DFT results

| Formula | Symmetry | System | Method | Remark | Lower wavelength bound of a waveguide's anomalous-dispersion regime [nm] |
|---|---|---|---|---|---|
| MgBe7Te8 | P213, #198 | - | MPB, on r2SCAN+rVV10 with the gap of HSE06 | - | 633 |
| B3 magnesium telluride | - | - | MPB, on r2SCAN with the gap of HSE06 | - | 770 |
| Sr3Ca2YAlSn5O18 | P21, #4 | - | MPB, on r2SCAN with the gap of HSE06 | - | 614 |
| ScAlO3 perovskite | Pnma | - | MPB, on r2SCAN with the gap of HSE06 | - | 543 |
| Be3SiS5 | C2221, #20 | - | MPB, on r2SCAN+rVV10 with the gap of HSE06 | - | 580 |
| Hf4TiSn3O16 | P2, #3 | - | MPB, on r2SCAN with the gap of HSE06 | - | 573 |
| Ca2ThGeMo2O12 | I41/a, #88 | - | MPB, on r2SCAN with the gap of HSE06 | - | 622 |
| Li3Lu3Te2O12 | Ia-3d, #230 | - | MPB, on r2SCAN with the gap of HSE06 | - | 563 |
| Ca2Bi2O5 | P-1, #2 | - | MPB, on r2SCAN with the gap of HSE06 | - | 746 |
| Be5Ge2N6 | P21212, #18 | - | MPB, on r2SCAN with the gap of HSE06 | - | 505 |
| double perovskite LiLa2NbO6 | - | - | MPB, on r2SCAN with the gap of HSE06 | - | 586 |
| MgCdS2 | R3m | - | MPB, on r2SCAN with the gap of HSE06 | - | 735 |
| InAl3As4 | I-42m | - | MPB, on r2SCAN+rVV10 with the gap of HSE06 | - | 730 |
| monoclinic yttrium niobate | - | - | MPB, on r2SCAN with the gap of HSE06 | - | 569 |
| YBiMgGeO6 | P21 | - | MPB, on r2SCAN with the gap of HSE06 | - | 604 |
| rhombohedral tungsten disulfide | - | gap: HSE06 | MPB, on r2SCAN with the gap of HSE06 | the shortest wavelength that was tried | 887 |
| LiMg2Be8AlN8 | P312, #149 | - | MPB, on r2SCAN with the gap of HSE06 | - | 497 |
| CaBiMgSbO6 | P21, #4 | - | MPB, on r2SCAN with the gap of HSE06 | - | 623 |
| CdI2-type silicon disulfide | - | - | MPB, on r2SCAN with the gap of HSE06 | the shortest wavelength that was tried | 619 |
| InAl4As5 | C2221, #20 | - | MPB, on r2SCAN+rVV10 with the gap of HSE06 | - | 712 |
| aluminum orthoborate | C2/c, #15 | - | MPB, on r2SCAN with the gap of HSE06 | - | 469 |
| BaLuYTiO6 | Pc, #7 | - | MPB, on r2SCAN with the gap of HSE06 | - | 609 |
| double perovskite lanthanum magnesium titanate | - | - | MPB, on r2SCAN with the gap of HSE06 | - | 584 |
| Ca4GeSi3N8 | P-4, #81 | - | MPB, on r2SCAN with the gap of HSE06 | - | 579 |
| AcAlO3 | Pm-3m, #221 | - | MPB, on r2SCAN with the gap of HSE06 | - | 480 |
| Mg5Si2N6 | C222 | - | MPB, on r2SCAN with the gap of HSE06 | - | 661 |
| tetragonal strontium molybdate | - | - | MPB, on r2SCAN with the gap of HSE06 | - | 638 |
| chalcopyrite BeCN2 | - | - | MPB, on r2SCAN with the gap of HSE06 | - | 415 |
| Ga4SnO7 | Pmn21 | - | MPB, on r2SCAN with the gap of HSE06 | - | 811 |
| SnGe2O6 | P42/mnm, #136 | - | MPB, on r2SCAN with the gap of HSE06 | - | 540 |
| Lu2Sc2Hf3O12 | P-1, #2 | - | MPB, on r2SCAN with the gap of HSE06 | - | 530 |
| LuBeScHfO6 | P21, #4 | - | MPB, on r2SCAN with the gap of HSE06 | - | 547 |